At the HSE06 on r²SCAN geometries level, an O atom (bonded to 1 In and 2 Ga; to 2 Ga and 1 Zn without the defect; 2.66 Å from the defect) at interstitial H (charge +1; as a hydroxyl; nearest metals Ga at 2.4 Å, Zn at 2.4 Å, Zn at 2.6 Å, Zn at 2.9 Å and Zn at 3.2 Å) in amorphous InGaZnO4 (cooled at 270 K/ps) (remark: such values missed their lab check; a learned potential made the glass) shows a ¹⁷O quadrupolar coupling constant C_Q of 5.14 MHz. According to r²SCAN with semicore states, an O atom (bonded to 3 In and 1 Ga at 1.97 to 2.30 Å) in amorphous ternary oxide containing indium and gallium in a mole ratio of 3 to 1 (defect-free, quenched sample 2) (remark: such values missed their lab check; a learned potential made the glass) has a ¹⁷O quadrupolar coupling constant C_Q of 2.32 MHz.